Task: estimate the GFN1-xTB (tight binding) result for Nb3 S2 [I4/mmm, #139] (remark: doubtful: it relaxed to a cell whose proportions differ from the given one's by over 8%).
Answer: calculated band gap E_g 0.00 eV

Q: What does r2SCAN-L give for As4 B5 Sb1 [R3m, #160]?
A: The volume per atom is 14.7 A^3/atom.

Q: What does WC give for Al6 Ir1 Sm1 [P4/mmm, #123] (remark: not the ground state)?
A: The density of states within about 0.2 eV of the Fermi energy is 1.395 states/eV per atom, the degree of spin polarisation around E_F is 74.70 % and the maximum site-projected spin moment is 5.567 μB.

Task: estimate the r²SCAN result for SnSeO5 [C2/c].
Answer: volume per atom 14.4 A^3/atom

Task: estimate the HSE06 result for Sr2Ir [Fm-3m].
Answer: volume per atom 31.6 A^3/atom

Task: estimate the MGGAC result for Dy1 Pt1 Sb1 [I-4m2, #119] (at 6 gigapascals).
Answer: density of states within about 0.4 eV of the Fermi energy 1.103 states/eV per atom and maximum site-projected spin moment 4.672 μB

Q: What does rev-vdW-DF2 give for Bi1 Fe1 O3 [P4mm, #99] (+2.4% uniaxial deformation along [110])?
A: The net magnetic moment μ is 0.00 μB/atom.
As measured, Bi1 Fe1 O3 (perovskite) has a saturation moment per atom of 0.01 μB (in a saturating field, 5 K, weak ferromagnetism of canted antiferromagnet, epitaxial film, SQUID magnetometry).

Q: What does r²SCAN give for Co2 Ni1 Pt1 [Pmma, #51] (at 8 gigapascals)?
A: The density of states within about 0.2 eV of the Fermi energy is 0.781 states/eV per atom, the degree of spin polarisation around E_F is -61.80 % and the maximum site-projected spin moment is 1.940 μB.